{"compound": "NaNbRb2Se4", "space_group": "Fddd, orthorhombic", "method": "r²SCAN+rVV10", "abs(CQ) for Na [MHz]": 2.71, "highest pure quadrupole resonance frequency of sodium [MHz]": 1.36, "Nb-site Vzz [×10²¹ V/m²]": -2.06, "EFG asymmetry (Nb)": 0.39, "abs(CQ) for Nb [MHz]": 15.9, "highest pure quadrupole resonance frequency of niobium [MHz]": 2.62}
{"compound": "BaGe3Ni", "space_group": "Cmcm, orthorhombic", "method": "r2SCAN", "abs(CQ) for Ni [MHz]": 1.78, "highest pure quadrupole resonance frequency of nickel [MHz]": 0.987}
{"compound": "La4GeBiSe2", "space_group": "P2/m", "method": "r²SCAN+rVV10", "abs(CQ) for Bi [MHz]": 51.1, "highest pure quadrupole resonance frequency of bismuth [MHz]": 7.95}
{"compound": "As3Ca2CuRh4", "space_group": "P-4m2, tetragonal", "method": "r2SCAN", "abs(CQ) for Cu [MHz]": 3.00, "highest pure quadrupole resonance frequency of copper [MHz]": 1.50}
{"compound": "B2Ir2Mg", "space_group": "Fddd, orthorhombic", "method": "r2SCAN", "abs(CQ) for B [MHz]": 1.78, "highest pure quadrupole resonance frequency of boron [MHz]": 0.991}
{"compound": "NbNiTe2", "space_group": "P21/c, monoclinic", "method": "r²SCAN+rVV10", "abs(CQ) for Nb [MHz]": 49.0, "highest pure quadrupole resonance frequency of niobium [MHz]": 8.13}
{"compound": "F8HgNa2Rb", "space_group": "P-1, triclinic", "method": "r2SCAN", "abs(CQ) for Na [MHz]": 2.94, "highest pure quadrupole resonance frequency of sodium [MHz]": 1.48}
{"compound": "BLa2Pd6", "space_group": "R-3m, rhombohedral", "method": "r2SCAN", "abs(CQ) for Pd [MHz]": 172, "highest pure quadrupole resonance frequency of palladium [MHz]": 48.5, "B-site Vzz [×10²¹ V/m²]": -0.55, "EFG asymmetry (B)": 0.00, "abs(CQ) for B [MHz]": 0.542, "highest pure quadrupole resonance frequency of boron [MHz]": 0.271}